formula & space group & system & functional & remark & result \\
\hline
Al3Ta intermetallic & I4/mmm, No. 139 & (O_i + V_Ta) complex, Strukturbericht D0_22 & DFT (PBEsol) & not checked against measurements & formation energy relative to the most stable O site in the extreme Al-rich limit, where a native defect has zero formation energy 0.00 eV; formation energy relative to the most stable O site in the extreme Ta-rich limit, where a native defect has zero formation energy 0.37 eV; relative formation energy of O (most stable site = 0) at chemical potentials midway between the two limits 0.00 eV \\
nickel silicide (Ni2Si) & Pnma, No. 62 & (O_i + V_Ni) complex, V_Ni on 4c, nearest neighbor of the site Si at 2.32 Å & DFT (PBEsol) & not checked against measurements & formation energy relative to the most stable O site in the extreme Ni-rich limit, where a native defect has zero formation energy 0.36 eV; formation energy relative to the most stable O site in the extreme Si-rich limit, where a native defect has zero formation energy 0.00 eV; relative formation energy of O (most stable site = 0) at chemical potentials midway between the two limits 0.00 eV \\